Simulation summary

Within HISS, substitutional C on the Si site near the SiO2/4H-SiC(1-100) interface (1.1 Å into the 4H-SiC from interface 1, at a site bonded to 3 C + 1 O) (remark: one site in one model; a metastable level in HSE06; includes a wider rearrangement of the stack; its rebonding leaves an atom further out short of a bond; the same calculation in HSE06 missed its lab check) is found to have a position of the +2/+1 charge transition level relative to the valence-band maximum of 4H-SiC of 0.37 eV.